Computed values

- surface reaction Al(CH3)2Cl* → Al(CH3)2* + Cl* on the Al-terminated γ-TiAl(110) surface: harmonic transition-state theory on r²SCAN+rVV10//rev-vdW-DF2 (remark: the same calculation in rev-vdW-DF2 missed its lab check on barriers; the slab's lower magnetic state isn't used) decadic logarithm of the forward rate coefficient in s⁻¹ at 200 °C 9.0, decadic logarithm of the forward rate coefficient in s⁻¹ at 300 °C 10.0, decadic logarithm of the forward rate coefficient in s⁻¹ at 400 °C 10.8, log10 of the fraction of gas-phase collisions with the surface that lead to reaction at 300 °C 0.0
- freestanding HfO2 membrane with (011) faces and 12 cation layers, derived from the polar oIII polymorph (Pca2_1), polar c axis, OH⁻ groups added to the positive face and H⁺ ions to the negative face, 1 of each per 37 Å² surface cell: one-shot HSE06 on r²SCAN+rVV10 orbitals and geometries (remark: not checked against measurements; sensitive to the arrangement of H; the k-mesh can miss a band edge) ionisation energy EI on the P+ side 7.72 eV, ionization potential of the negatively polarized surface 6.23 eV, depth of the conduction band minimum below the vacuum level of the positive polar face 2.72 eV, χ (P⁻ surface) 1.23 eV, calculated Eg (counting any surface states) 5.00 eV
- Al-site P at the coincidence interface of NiAl(110) on O-terminated α-quartz SiO2(0001), solute occupying the most open Al site, one per 1.74 nm², surface cells matched 15:8, rotated by 30°, SiO2 strained 2.9% and 0.8%: r2SCAN meta-GGA (remark: not checked against measurements; an idealized interface, with no sites tried inside the SiO2; the partner has distorted) segregation energy relative to a substitutional site in bulk NiAl (negative = favorable segregation) -1.45 eV
- orthorhombic N2OSi2 in #36, Ru_Si: r²SCAN with HSE06 band edges (remark: a charge may not be stable; a further charge may be stable; the carriers may be the host's own) most positive thermodynamically stable charge state 2 e, lowest stable charge state q -4 e